{"formula": "the product complex of the gas-phase silylation Ir(EtCp)(cod) + SiH4 → Ir(SiH3)(cod) + EtCpH", "case": "singlet; EtCpH: 1-ethylcyclopentadiene, cod: 1,5-cyclooctadiene", "xc": "ωB97X-D3(BJ)", "d(Ir–C) for the bond broken by the reaction [angstrom]": 2.15, "Mayer bond order of the reaction's scissile Ir–C bond": 2.13, "d(H–Si) for the bond broken by the reaction [angstrom]": 2.64, "Mayer bond order of the reaction's scissile H–Si bond": 0.00, "Ir–Si separation for the bond created by the reaction [angstrom]": 2.38, "Mayer bond order of the Ir–Si bond formed in the reaction": 0.86}
{"formula": "clean Si(001)-2x1", "case": "reaction Si3H8(g) → Si3H7* + H* (dissociative adsorption) at neighbouring atoms of two dimers in one row (bare Si and bare Si), in-plane supercell area 2.36 nm²", "xc": "RPBE//r²SCAN+rVV10", "remark": "not checked against measurements; other bonds change too", "product energy referenced to the separated reactants [eV]": -2.49}
{"formula": "an adlayer of NH on Si-terminated C54-TiSi2(111)", "case": "1.36 nm² cell", "xc": "rev-vdW-DF2", "φ (coverage 0.7 nm⁻²) [eV]": 4.43, "q_Bader per adsorbate (average, 0.7 nm⁻²) [e]": -1.49}
{"formula": "phosphosilicate glass with one P to eight Si (modelled as Si32P4O74)", "case": "one triplet O2 molecule, at one cell's bottleneck, in a ring of 9 Si, 1 P and 10 O atoms, centred 2.18 Å from the nearest atom of the undisturbed glass, closest contact O to O 2.55 Å, at the transition state", "xc": "r²SCAN+rVV10", "remark": "the glass is a bond-switching model; the search can miss sites where the gas takes an electron or reacts", "highest harmonic eigenfrequency of the guest with the glass immobilised [cm-1]": 1620, "2nd highest harmonic vibrational wavenumber of the guest in the rigid glass [cm-1]": 260, "3rd highest harmonic normal-mode frequency of the gas species with the glass network fixed [cm-1]": 250, "harmonic vibrational frequency of the guest's 4th highest mode with the glass atoms frozen [cm-1]": 200, "harmonic vibrational frequency of the guest's 5th highest mode with the glass atoms frozen [cm-1]": 160}
{"formula": "the gas-phase reaction GaH2(vinyl) → GaH2 + vinyl", "xc": "PBE0-D3(BJ)", "remark": "not checked against measurements", "bond dissociation enthalpy at 298 K [kJ/mol]": 342.9, "reaction entropy at a temperature of 298 K and a pressure of 1 bar [J/(mol K)]": 161}
{"formula": "gas-phase dissociation WEtF5⁺ → WF5⁺ + C2H5", "xc": "ωB97M-V//ωB97X-D3(BJ)", "remark": "not checked against measurements", "dissociation energy at 0 K [eV]": 1.33}
{"formula": "the gas-phase reaction Sn(OiPr)4 + H2O → Sn(OH)(OiPr)3 + iPrOH", "xc": "ωB97M(2)//PBE0-D3(BJ)", "remark": "not checked against measurements", "ΔH(298 K) of reaction [kJ/mol]": 8.4}
{"formula": "monoclinic HfO2", "sg": "P21/c, No. 14", "case": "C interstitial, total magnetic moment 1 μB for q = +3 and 0 μB for q = +2, metastable configuration at q = +2", "xc": "DD-r²SCAN", "remark": "one charge is never the lowest (negative U); such values missed their lab check", "full width at half maximum of the emission band at 0 K for electron capture at charge +3 [eV]": 0.62}
{"formula": "bare Co(0001)", "case": "ordered monolayer of the phosphonic acid C8H19O3P (R-PO(OH)2 → RPO3* + H2, R = octyl), 4.76 molecules per nm², 1 per cell", "xc": "r²SCAN+rVV10 on rev-vdW-DF2 geometries", "remark": "not checked against measurements", "energy of reaction per attached molecule starting from the unfunctionalised substrate and the gas (negative if downhill) [eV]": -2.54, "WF of the uncoated surface [eV]": 5.12}
{"formula": "gaseous GeCl2(SMe2)", "case": "name: dichloro(dimethyl sulfide)germanium", "xc": "ωB97M-V//ωB97X-D3(BJ)", "Ge 4p character of the added electron's orbital in the dissociated anion [%]": 85, "Cl 3p character of the added electron's orbital in the dissociated anion [%]": 12, "rms radius of the added electron's orbital after fragmentation of the anion [angstrom]": 1.9}
{"formula": "a-InGaZnO4 (cooling rate 3 K/ps)", "case": "O atom (bonded to 1 In, 1 Ga and 1 Zn; to 2 In, 1 Ga and 1 Zn without the defect; 3.58 Å from the defect) at interstitial H (charge -1; as a hydroxyl; nearest metals Ga at 2.4 Å, In at 2.6 Å, Ga at 2.7 Å, Ga at 2.9 Å and Zn at 3.1 Å)", "xc": "LAK on r²SCAN geometries", "remark": "such values missed their lab check; a learned potential made the glass; metals trap two of the electrons, and in HSE06 such forms are almost never as stable as charge +1", "¹⁷O quadrupolar coupling constant C_Q [MHz]": 4.82}
{"formula": "the gas-phase dissociative ionization e⁻ + Ti(vinyl)4 → Ti(vinyl)3⁺ + C2H3 + 2 e⁻", "xc": "PBE0-D3(BJ)//ωB97X-D3(BJ)", "remark": "not checked against measurements", "reaction threshold energy from thermochemistry at 0 K [eV]": 8.70}
{"formula": "gaseous [CuCl]2", "case": "name: copper monochloride dimer", "xc": "r²SCAN-D4//ωB97X-D3(BJ)", "vertical ionization energy [eV]": 8.61}
{"formula": "C2H6* ⟶ C2H5* + H* at the Si-terminated (011) facet of RhSi (MnP structure type, lattice constants b < a < c)", "xc": "rev-vdW-DF2", "TS C···H distance (bond cleavage) [angstrom]": 1.44, "magnitude of the imaginary vibrational wavenumber at the saddle point, slab kept rigid [cm-1]": 1220, "net Bader charge on the adsorbate in the activated complex [e]": -0.30, "ΔE_ZPE‡ for the forward reaction [eV]": -0.14}
{"formula": "product complex of the gas-phase abstraction Ni(tmeda)Cl2 + SiH3 → Ni(tmeda)Cl + SiH3Cl", "case": "doublet; tmeda: tetramethylethylenediamine", "xc": "ωB97M-V//ωB97X-D3(BJ) (ωB97X-V for some structures)", "remark": "not checked against measurements", "H − H(separated reactants) at 298 K [kJ/mol]": -154.7}
{"formula": "wurtzite-structure AlN with 8.33% of its cation sites occupied by Nd", "case": "cell and ions relaxed to zero stress, single Al44Nd4N48 SQS cell", "xc": "r2SCAN", "remark": "the same calculation in r2SCAN+rVV10 missed its lab check", "thickness coupling coefficient kt² [%]": 6.3}